Computed values

Q: What does DFT-r2SCAN give for CaAl2ThO6 in R32?
A: The ρ_calc is 6.72 g/cm³, the energy relative to the most stable decomposition products is 33 meV/atom and the E_coh per atom is 6.77 eV per atom.

Task: estimate the r²SCAN+rVV10 result for AsSeBr in P21/c.
Answer: ρ_calc 4.41 g/cm³, energy relative to the most stable decomposition products 34 meV/atom and E_coh per atom 2.68 eV per atom

Q: What does DFT-r2SCAN give for ScHf8Mo4Sn3B20 in P-3m1?
A: The ρ_calc is 9.77 g/cm³, the energy relative to the most stable decomposition products is 74 meV/atom, the E_coh per atom is 6.66 eV per atom and the DOS at EF is 0.24 per eV per atom.

Q: What does DFT-r2SCAN give for Nb (columbium) in Pm-3n?
A: The ρ_calc is 8.34 g/cm³, the energy relative to the most stable decomposition products is 103 meV/atom, the E_coh per atom is 6.33 eV per atom and the DOS at EF is 1.29 per eV per atom.
When Nb (Im-3m) is measured, the density is 8.55 g/cm³ (annealed sheet). When Nb (bcc, Im-3m) is measured, the cohesive energy is 725.9 kJ/mol (sublimation enthalpy at 298 K).

Task: estimate the DFT-r2SCAN result for Ni2Pd6CuAu3Al6 in Amm2.
Answer: ρ_calc 10.24 g/cm³, energy relative to the most stable decomposition products 31 meV/atom, E_coh per atom 4.49 eV per atom and DOS at EF 0.35 per eV per atom

Task: estimate the r²SCAN+rVV10 result for MoHg7As7P6 in R3.
Answer: ρ_calc 7.31 g/cm³, energy relative to the most stable decomposition products 234 meV/atom and E_coh per atom 2.43 eV per atom

Q: What does DFT-r2SCAN give for warwickite-type MgScO(BO3)?
A: The ρ_calc is 3.35 g/cm³, the energy relative to the most stable decomposition products is 34 meV/atom and the E_coh per atom is 6.50 eV per atom.
When it is measured, the density is 3.325 g/cm³ (warwickite, X-ray diffraction).

Task: estimate the rev-vdW-DF2 result for SbTe2 in P-3m1.
Answer: ρ_calc 6.55 g/cm³, energy relative to the most stable decomposition products 59 meV/atom and DOS at EF 0.67 per eV per atom

Task: estimate the DFT-r2SCAN result for Ni3BeAlSi in P3m1.
Answer: ρ_calc 6.35 g/cm³, energy relative to the most stable decomposition products 42 meV/atom, E_coh per atom 4.87 eV per atom and DOS at EF 0.39 per eV per atom

Q: What does DFT-r2SCAN give for Y8AlSi2O16(AsO4) in P1?
A: The ρ_calc is 4.50 g/cm³, the energy relative to the most stable decomposition products is 29 meV/atom and the E_coh per atom is 6.76 eV per atom.

Q: What does r²SCAN+rVV10 give for KNbO2 in P63/mmc?
A: The ρ_calc is 5.45 g/cm³, the energy relative to the most stable decomposition products is -7 meV/atom and the E_coh per atom is 5.74 eV per atom.

Task: estimate the DFT-r2SCAN result for Tl4ScIn3S8 in Cc.
Answer: ρ_calc 5.35 g/cm³, energy relative to the most stable decomposition products 52 meV/atom and E_coh per atom 3.57 eV per atom